Simulation summary

* Si0.5Ge0.5(100)-(2×1):H with one H per dimer atom, Cl atom (in BCl2; bonded to B; one of 2 alike) of the adsorbed product of the step Si-H* + BCl3 → Si-BCl2* + HCl, coverage 0.82 per nm²: PBEsol ΔSCF on r2SCAN+rVV10 geometries (remark: its lab check passed, but had no case like this; one random arrangement of the alloy; the product may have lower forms) BE(Cl 2p3/2) relative to E_vac of the surface prior to adsorption (single-line experimental calibration) 204.55 eV
* α-aluminum(III) oxide, La-Mg pair (LaAl–MgAl), charge 0, spin 1/2, about C1 symmetry, nucleus: La with 10 O at 2.14 to 3.01 Å, part of the defect, 4.1 Å from the atom with the most spin: HSE06 hybrid DFT N↑ − N↓ in the atom's Voronoi cell 0.033 electrons, site-projected net spin of s character (PAW sphere) 0.003 electrons, p-orbital spin population in the atom's PAW sphere 0.022 electrons, d-orbital spin population in the atom's PAW sphere 0.010 electrons, f-projected spin magnetization within the atom's PAW sphere 0.003 electrons
* a 6-atom Mn cluster on α-cristobalite SiO2(101) with 4.9 F per nm², lowest form found, unreacted with the surface: DFT (PBEsol) (remark: the same calculation in r2SCAN+rVV10 missed its lab check; rests on an intact structure that is metastable against reacting with the surface; its magnetic state differs between methods) energy released per atom when isolated adatoms aggregate into the cluster (positive if exothermic) 2.02 eV, reaction energy for cluster(N) → cluster(N−1) + isolated adatom, all adsorbed 3.02 eV, per-atom atomisation energy of the adsorbed cluster into gas-phase atoms, leaving the clean slab 2.08 eV, fragmentation energy into adsorbed clusters of 4 and 2 atoms 4.68 eV, fragmentation energy into adsorbed clusters of 3 and 3 atoms 4.39 eV
* wurtzite aluminium nitride [P6_3mc, #186], Be-Ti pair (BeAl–TiAl), charge +1, spin 1/2, about Cs symmetry, nucleus: Ti with 4 N at 1.91 Å, part of the defect, 5.0 Å from the atom with the most spin: DD-PBE0 on HSE06 geometries (remark: not checked against measurements) ⁴⁷Ti quadrupolar coupling constant 12.4 MHz
* layered hexagonal (held flat) Al0.75Sc0.25N with Zn on 8.33% of the cation sites and Zr on 8.33% of the cation sites, stress-free, one quasi-random Al28Sc12Zr4Zn4N48 cell: r2SCAN+rVV10 average effective coordination number of Al 4.4, mean Al bond length 1.968 angstrom, average effective coordination number of Zr 4.7, mean Zr bond length 2.097 angstrom, average effective coordination number of Sc 4.8, mean Sc bond length 2.116 angstrom
* Si(100)(2×1) with two F atoms per dimer (one on each Si), etch step (*Si)2(*SiF)SnF + F2(g) → (*Si)2SnF2 + *SiF2 (F2 breaking the Sn-Si dimer bond; Sn in place of the reacting Si atom), 1.18 nm² cell: r2SCAN+rVV10 change in zero-point energy from the separated reactants to the product 0.07 eV
* substitutionally Th-doped Σ9 (221)[1-10] symmetric tilt boundary in fcc Ir, one Th atom per 0.45 nm² of boundary, pulled along its normal at 0 K with the lateral lattice held, 76-site bicrystal 5.4 Å across at its narrowest with boundaries 13 Å apart: DFT (PBEsol) (remark: not checked against measurements; a rearranged structure's, as it gave way in part first, so it may depend much on the loading steps; usually a few % past an instability) σ_ideal (peak normal tensile stress) 23.7 GPa
* Ir(CH2CHCH2)(CO)3 + H2O → IrH(CH2CHCH2)(OH)(CO)3 (gas phase, oxidative addition): PBE0-D3(BJ)//ωB97X-D3(BJ) (remark: the same calculation in ωB97M-V missed its lab check on transition metals' reaction enthalpies) enthalpy change from reactants to products at 298 K 79.5 kJ/mol
* monoclinic HfO2 [P21/c], S on O's site next to Sc on Hf's site, charge 0, spin 1/2, on the O site with 3 Hf at a mean 2.08 Å, about C1 symmetry, nucleus: Hf with 6 O at 2.07 to 2.19 Å and 1 S at 2.44 Å, 2.44 Å from the atom with the most spin: DD-PBE0 on HSE06 geometries (remark: this charge is never the stable one) N↑ − N↓ in the atom's Voronoi cell -0.001 electrons
* amorphous indium gallium zinc oxide with an atomic ratio of In:Ga:Zn = 2:1:3, metal with a share of the trapped electrons at an O vacancy holding one H (charge -1; with two electrons trapped on metals): r2SCAN ΔSCF (remark: not checked against measurements; a learned potential made the glass; most sites may ionize in a larger cell; some sites aren't minima in HSE06; some sites include a lasting rearrangement of the glass; most sites are probably less stable than at charge +1) In 3d binding energy shift scatter (1σ, 27 sites where the selected atom is In) 0.27 eV, Zn 2p binding energy shift scatter (1σ, 10 sites where the selected atom is Zn) 0.31 eV
* the gas-phase dissociative ionization e⁻ + BMe2(tBu) → BMe(tBu) + CH3⁺ + 2 e⁻: ωB97M-V//ωB97X-D3(BJ) (remark: not checked against measurements) minimum energy thermochemically required for the reaction at 0 K 14.22 eV
* Cl/Ge(110), neutral Bi atom on Ge's site, 1.36 nm² cell: rev-vdW-DF2//r2SCAN+rVV10 (remark: r2SCAN+rVV10 missed its lab check; includes the strain of a crowded layer) segregation energy from the 6th layer to the outermost layer, negative when segregation is favoured -0.80 eV, subsurface segregation energy from layer 6 to layer 2, negative if favored -0.60 eV, total-energy difference E_3rd layer − E_6th layer -0.19 eV, ΔE_seg (L6 → L4), <0 favourable -0.12 eV, segregation energy, sixth atomic layer to topmost atomic layer, Cl on the receiving site released to the gas as ½ Cl2 (negative if segregation is favoured) -0.58 eV
* Pca2₁ Hf0.5Zr0.5O2 with 3.12% Ba on cation sites, compensated by vacancies on 1.56% of O sites, clamped to the polar phase's (001) plane at +1% biaxial strain, in its own lowest orientation, one quasi-random Zr16Hf15BaO63 cell: DFT-LDA (remark: not checked against measurements) min(apc, bpc, cpc) 4.975 angstrom, middle pseudocubic lattice parameter 5.049 angstrom, longest pseudocubic axis 5.269 angstrom
* monolayer of MoS2, one impact of a neutral 25 eV O atom, incident along the normal, on a line that passes 1.44 Å from S at the top and 1.89 Å from S at the top, slab at 0 K, at the moment of the greatest force on the projectile: RPBE on r2SCAN geometries (remark: not checked against measurements; one trajectory, not a mean) E_pot relative to the resting slab plus the isolated projectile 4.62 eV
* amorphous In-Ga-Zn oxide (In:Ga:Zn = 3:1:1), In atom (neighbours O at 2.15, 2.28, 2.29, 2.29 and 2.35 Å; H at 1.73 Å; nearest metal Ga at 3.16 Å; 1.73 Å from the defect) at interstitial H (charge -1; as H on metal; nearest metals In at 1.7 Å, Ga at 2.4 Å, Ga at 2.9 Å, In at 2.9 Å and In at 3.2 Å): HSE06 ΔSCF on r2SCAN geometries (remark: not checked against measurements; a learned potential made the glass; usually not the lowest form at this charge; without the cell's charged background, about 0.2 eV higher per unit of positive charge) EB(In 3d) − ⟨EB(In 3d, defect-free film)⟩ -0.30 eV
* amorphous indium gallium zinc oxide with an atomic ratio of In:Ga:Zn = 4:1:1, In atom (bonded to 5 O; to 4 O without the defect; 3.33 Å from the defect) at an O vacancy (charge +2; the missing O was bonded to 4 In; nearest metals In at 2.0 Å, In at 2.3 Å, In at 2.5 Å, In at 2.6 Å and In at 3.1 Å): r2SCAN meta-GGA (remark: such values missed their lab check, which had only other elements; a learned potential made the glass; includes a lasting rearrangement of the glass) C_Q (e²qQ/h) of ¹¹⁵In -168 MHz, electric field gradient asymmetry parameter 0.23